Within r2SCAN+rVV10, a C atom (bonded to H and 2 C, and to 2 Ru of the surface) of intact adsorbed (benzene)(1,3-cyclohexadiene)ruthenium on clean Ru(0001) surface (adsorbed at a surface density of 0.99 × 10¹⁴ per cm²) (remark: partly dissociated, with a bond stretched by over 18%; at best metastable, as a reacted form is lower) is found to have a bond length d(C-H) of 1.15 angstrom, a bond length d(C-C) of 1.46 angstrom, a shortest adsorbate–surface C–Ru distance of 2.30 angstrom, a maximum C–Ru bond distance to the substrate of 2.33 angstrom and a height above the topmost non-hydrogen atom of the adsorbate-free surface of 1.8 angstrom. Within r2SCAN+rVV10, a C atom (bonded to 3 H and C) of intact adsorbed acetic acid on aminated (001) surface of monoclinic HfO2 with 3.8 bridging NH2 and 3.8 bridging OH groups per nm² (adsorbed at a surface density of 0.95 × 10¹⁴ per cm²) (remark: the surface is metastable, as it has a lower form; at best metastable, as a reacted form is lower; a bond of the surface opens) is found to have a bond length d(C-H) of 1.09 angstrom, a bond length d(C-C) of 1.52 angstrom and a height above the topmost non-hydrogen atom of the adsorbate-free surface of 2.0 angstrom. Within r2SCAN+rVV10, a C atom (bonded to H and 2 N; C-N 1.34 Å) of intact adsorbed 1,2,4-triazole on Mo(110), with half a layer of O in threefold hollows (2×1) (coverage 0.89 per nm²) is found to have a bond length d(C-H) of 1.08 angstrom and a height above the topmost non-hydrogen atom of the adsorbate-free surface of 2.1 angstrom. A C atom (in C7H9Ru; bonded to H, 2 C and Ru; one of 4 alike) of the adsorbed product of the step N-H* + Ru(EtCp)2 → N-Ru(EtCp)* + EtCpH on β-Si3N4(0001) surface with 6.0 NH2 and 6.0 NH groups per nm² (adsorbed at a surface density of 0.67 × 10¹⁴ per cm²) was studied in r2SCAN+rVV10 (remark: the product may have lower forms), where its bond length d(C-H) equals 1.08 angstrom, its length of the shortest carbon–carbon bond equals 1.42 angstrom, its C-C bond length (max) equals 1.45 angstrom, its bond length d(C-Ru) equals 2.17 angstrom and its height above the topmost non-hydrogen atom of the adsorbate-free surface equals 2.9 angstrom.